Calculated properties

| Crystal | Space group | System | Functional | Remark | Result | measured |
|---|---|---|---|---|---|---|
| zinc-blende indium phosphide | - | (001) in-plane biaxial strain of -1% | GLLB-SC | - | calculated electronic band gap 1.51 eV | unstrained InP (F-43m): band gap 1.34 eV (298 K) |
| Zr2Nb3C2N3 | I4mm | -1.5% biaxial strain in the (100) plane | DFT (PBE) | - | lattice parameter c 22.42 Å; volumetric mass density 7.691 g/cm^3; mean nearest-neighbour distance 2.205 Å; minimum distance from C to its nearest neighbors 2.165 Å; longest C–X distance (X = first-shell neighbor) 2.306 Å; ε_zz (z normal to the (100) plane) 1.177 % | - |
| CaBe3O4 | Amm2 | - | DFT (PBE) | - | volume 9.8 Å³/atom | - |
| GeSiN2O | P21 | -3% biaxial strain in the (100) plane | DFT (PBE) | - | lattice constant a 5.466 Å; cell parameter along the b axis 4.876 Å; lattice parameter c 5.266 Å; volumetric mass density 3.813 g/cm^3; mean nearest-neighbour distance 1.699 Å; minimum distance from Si to its nearest neighbors 1.638 Å | - |
| PbSnS3 | R3m | +2.4% biaxial strain in the (0001) plane | rev-vdW-DF2 | - | volume 24.6 Å³/atom | - |
| double perovskite strontium magnesium tungstate | I4/m | (001) in-plane biaxial strain of -1.2% | GLLB-SC | doubtful | hole effective mass (harmonic mean over directions) 2.234 mₑ | - |
| TiZrBa2O6 | P4mm | (001) in-plane biaxial strain of -3% | PET-MAD-S 1.6 (machine-learned potential) | - | volume 13.5 Å³/atom | - |
| ordered GaTe0.5S0.5 | P4/mmm | - | DFT (PBE) | - | volume 22.6 Å³/atom | - |
| ZnPtAgGa | F-43m | - | MACE-MPA-0 (machine-learned potential) | without LO-TO splitting | top zone-centre optical mode 155 cm⁻¹ | - |
| TlBr | - | sheet, +3.2% biaxial strain in its plane | DFT (PBE) | - | calculated electronic band gap 3.14 eV | - |
| NbSi4C5 | P3m1 | - | DFT (PBE) | - | volumetric mass density 3.902 g/cm^3; mean nearest-neighbour distance 1.920 Å; lattice constant a 3.147 Å; lattice parameter c 13.16 Å; average nearest-neighbor distance at the 4-coordinate Nb site 2.077 Å | - |
| PtIrMn6 | P-6m2 | - | PW91 | - | formation energy per atom -0.21 eV atom⁻¹ | - |